Simulation summary

BaLaFeTaO₆ (space group I4̄) was studied in r2SCAN meta-GGA (remark: doubtful: the cells may be in different spin or electronic states, so their differences needn't come from the stated change), where its density of states within about 0.2 eV of the Fermi level equals 0.329 states/eV per atom and its largest spin moment on one atom equals 3.599 μB.
Pd2Pb (space group P63/mmc) was studied in WC (remark: doubtful: the average over energy may be far from the value at the Fermi level itself, and can even change the other way), where its density of states within about 0.2 eV of the Fermi level equals 0.520 states/eV per atom.
Within r2SCAN-L, the Pd-Mn-Ga compound Pd₂MnGa (space group Fm3̄m) (lattice fixed to that of Co₂MnGa) is found to have a density of states within about 0.2 eV of the Fermi level of 0.438 states/eV per atom, a mean Fermi velocity of 6.056 10⁵ m/s, a spin polarisation near the Fermi level of -23.93 % and a largest spin moment on one atom of 3.512 μB.
CsNaCd₂Sb₂ (cesium sodium cadmium antimonide) (space group P3̄m1) (+3% uniaxial deformation along [11̄00]) was studied in OFR2, where its density of states within about 0.2 eV of the Fermi level equals 0.092 states/eV per atom.
Within HSE06 hybrid DFT, the Ti-Ag-Al compound TiAg₂Al (space group Fm3̄m) (lattice fixed to that of TiCu₂Al) is found to have a density of states within about 0.2 eV of the Fermi level of 0.350 states/eV per atom, a mean Fermi velocity of 5.957 10⁵ m/s, a shear modulus (Hill average) of 64.32 GPa, a Young's modulus (Hill average) of 179.6 GPa, an elastic constant C11 of 307.5 GPa and an elastic constant C12 of 278.7 GPa.
LaRuC₂ (lanthanum ruthenium carbide) (space group Cmcm) (shear strain of +1.5% between the [001] and [100] directions) was studied in BEEF-vdW, where its density of states within about 0.2 eV of the Fermi level equals 0.556 states/eV per atom, its energy relative to the unstrained cell equals 1.035 meV/atom and its shear stress equals 1.548 GPa.
D022 vanadium trialuminide (space group I4/mmm) (under biaxial strain of -1% in the (110) plane) was studied in TPSS, where its density of states within about 0.2 eV of the Fermi level equals 0.234 states/eV per atom, its mean Fermi velocity equals 1.987 10⁵ m/s, its energy relative to the unstrained cell equals 3.262 meV/atom and its mean in-plane stress, positive in tension equals -3.516 GPa.
Within HSE06 hybrid DFT, Al4Bi2SeS (space group I-4m2) is found to have a density of states within about 0.2 eV of the Fermi level of 0.254 states/eV per atom.